r2SCAN+rVV10 predicts that the (113) surface of CIF3 (space group Cmce) has a surface energy of 0.09 J m-2.